First-principles data

MgGeN₂ (R3m, #160), -0.8% biaxial strain in the (0001) plane | MACE-MPA-0+D3(BJ) (machine-learned potential) | lowest zone-centre optic mode frequency (negative when imaginary) 137.0 cm^-1
NiPd3 (Pm-3m) | SevenNet-0 (machine-learned potential) | lowest zone-centre optic mode frequency (negative when imaginary) 123.0 cm^-1
Mg₂AsH (P4/mmm, #123) | r²SCAN | lowest zone-centre optic mode frequency (negative when imaginary) 104.3 cm^-1
Ga₃AlP₄ (P4̄3m, #215), +2.4% biaxial strain in the (001) plane, other dimensions held | GGA-PBEsol | lowest zone-centre optic mode frequency (negative when imaginary) 100.6 cm^-1 | average ε∞ 10.37 | orientationally averaged refractive index in the long-wavelength limit 3.220